Q: What does hybrid DFT (HSE06) give for a nearest-neighbor Ga(Hf)–La(Zr) pair in ordered Hf0.5Zr0.5O2 in Pc (atomically ordered alloy)?
A: The total magnetic moment in charge state -2 is 0 Bohr magnetons.

Q: What does hybrid DFT (HSE06) give for the (100) surface of NiSn(SO4)2 in C2/m (ending in half a plane of O over O, from the bulk band edges)?
A: The valence band maximum below the vacuum level is 8.59 eV.

Task: estimate the hybrid DFT (HSE06) result for BiGa2AlSe6 in C2/c.
Answer: calculated band gap of the monolayer 2.35 eV

Q: What does r²SCAN with HSE06 band edges give for N on O's site in Li2W2O7 in P-1 (site 2i at 0.05 0.11 0.63)?
A: The (3+/2+) thermodynamic transition level above the valence band edge is 0.58 eV, the (3+/2+) thermodynamic transition level below the conduction band edge is 4.53 eV, the (2+/1+) thermodynamic transition level above the valence band edge is 1.32 eV, the (2+/1+) thermodynamic transition level below the conduction band edge is 3.79 eV, the (1+/0) thermodynamic transition level above the valence band edge is 1.56 eV and the (1+/0) thermodynamic transition level below the conduction band edge is 3.55 eV.

Q: What does hybrid DFT (HSE06) give for Ca on Hf's site next to Ta on Hf's site in monoclinic HfO2 in P21/c (remark: the host may rearrange around Ca_Hf(0))?
A: The pair binding energy for neutral pair from neutral constituents (> 0 is attractive) is 3.42 eV.

Q: What does r²SCAN with HSE06 band edges give for V on Nb's site in Sr2AlNbO6 in Fm-3m?
A: The (1+/0) thermodynamic transition level above the valence band edge is 0.60 eV, the (1+/0) thermodynamic transition level below the conduction band edge is 3.91 eV, the (0/1-) thermodynamic transition level above the valence band edge is 2.75 eV, the (0/1-) thermodynamic transition level below the conduction band edge is 1.76 eV, the (1-/2-) thermodynamic transition level above the valence band edge is 3.59 eV and the (1-/2-) thermodynamic transition level below the conduction band edge is 0.93 eV.

Q: What does DFT (r2SCAN) give for the Ba4ZrN4(-113) surface in P-1 (N (out of Ba2ZrN2) termination above Ba (out of BaN), N (out of BaN), Ba2ZrN (out of Ba2ZrN2) and BaN, from the bulk band edges)?
A: The valence band maximum below the vacuum level is 2.36 eV.

Task: estimate the DFT (r2SCAN) result for the (110) surface of CsSbO2 in C2/c (ending in Cs over O, from the bulk band edges).
Answer: electron affinity (EA) 0.46 eV

Q: What does DFT (r2SCAN) give for the Pd3Bi(010) surface in Pmma (PdBi termination above 2 Pd)?
A: The work function Φ is 4.15 eV.

Task: estimate the r²SCAN with HSE06 band edges result for a B(Sn) center in Ba3Sn2 in P43212.
Answer: ZPL (h⁺ capture at q = -1) 0.58 eV, relaxation energy for hole capture in charge state -1 0.06 eV, luminescence band maximum for radiative capture of a hole by the defect with charge -1 0.52 eV and emission FWHM at room temperature for hole capture in charge state -1 0.14 eV

Q: What does DFT (r2SCAN) give for a neutral v(As) center in SrAl2As2 in P63/mmc (As-rich limit)?
A: The defect formation energy is 4.21 eV.

Q: What does r²SCAN with HSE06 band edges give for a C(O) center in silver nitrate in R3c (Δμ from equilibrium with the host's decomposition products)?
A: The formation energy with the Fermi level at midgap is 8.34 eV.

Task: estimate the r²SCAN+rVV10 with HSE06 band edges result for a Li(Cd) center in CdZn2Te3 in Cc (growth conditions giving the lowest defect formation energy).
Answer: formation energy with the Fermi level at midgap -0.06 eV

Q: What does DFT (r2SCAN) give for the DyPdGa2(010) surface in Cmcm (Dy termination above 2 Ga)?
A: The work function Φ is 3.47 eV.

Task: estimate the r²SCAN with HSE06 band edges result for a Mg(Al) center in SrGaAlS4 in P4/nbm (growth conditions giving the lowest defect formation energy) (remark: further charges may be stable).
Answer: E_f(q = +1, EF = E_VBM) 2.30 eV, E_f(q = 0, EF = E_VBM) 1.68 eV and E_f(q = -1, EF = E_VBM) 2.64 eV

Task: estimate the r²SCAN+rVV10 result for the Sr3LaP3(110) surface in P213 (P termination above Sr2P).
Answer: energy of occupied surface states above the valence band maximum 0.23 eV, unoccupied surface-state position below the conduction band edge 0.68 eV and isotropic surface stress f (tensile positive) -0.5 N/m

Q: What does r²SCAN with HSE06 band edges give for interstitial H in Li3BO3 in P21/c (in the growth that favours it most)?
A: The formation energy with the Fermi level at midgap is 2.29 eV.

Task: estimate the r²SCAN with HSE06 band edges result for a F(Se) center in Mg2OSe in Pmmn.
Answer: number of unpaired spins in charge state +1 0.00, number of unpaired spins in charge state 0 1 and number of unpaired spins in charge state -1 0.00

Q: What does r²SCAN+rVV10 with HSE06 band edges give for a Ca(Cs) center in CsOH·3H2O in P21/c?
A: The ZPL (h⁺ capture at q = 0) is 5.71 eV, the relaxation energy for hole capture in charge state 0 is 0.78 eV, the mean phonon energy Eph for capture of a hole by the 0 charge state is 119 meV, the classical activation energy for non-radiative capture of a hole by the defect with charge 0 is 7.79 eV, the luminescence band maximum for radiative capture of a hole by the defect with charge 0 is 4.93 eV and the emission FWHM at room temperature for hole capture in charge state 0 is 0.73 eV.

Q: What does PBE0 give for a nearest-neighbor Si(N)–v(N) pair in β-silicon nitride?
A: The metastable (0/1-) thermodynamic transition level above the valence band edge is 4.03 eV and the metastable (1-/2-) thermodynamic transition level above the valence band edge is 4.01 eV.

Q: What does r²SCAN with HSE06 band edges give for an Al(i) center in aluminum tantalate in I41md (remark: further charges may be stable)?
A: The ZPL (h⁺ capture at q = +2) is 3.49 eV, the relaxation energy for hole capture in charge state +2 is 0.97 eV, the mean phonon energy Eph for capture of a hole by the +2 charge state is 77 meV, the Huang–Rhys factor (lower bound) for hole capture in the +2 charge state is 12.5, the classical activation energy for non-radiative capture of a hole by the defect with charge +2 is 1.65 eV and the luminescence band maximum for radiative capture of a hole by the defect with charge +2 is 2.53 eV.

Task: estimate the r²SCAN+rVV10 result for a random solid solution of Cu2CdGeTe3Se in I-42m.
Answer: cell volume per atom 26.8 Å³/atom

Task: estimate the r²SCAN with HSE06 band edges result for a Si(Ga) center in SrGa2Si2O8 in P21/c (Wyckoff site 4e at 0.07, 0.69, 0.05, growth conditions giving the lowest defect formation energy) (remark: further charges may be stable).
Answer: E_f(q = +1, EF = E_VBM) -3.96 eV, E_f(q = 0, EF = E_VBM) 1.57 eV and E_f(q = -1, EF = E_VBM) 8.45 eV

Task: estimate the DFT (r2SCAN) result for the Ca2Ni3CuSi2(10-10) surface in P3m1 (a half-occupied layer of CaNiCu termination above CaNi2).
Answer: work function Φ 3.43 eV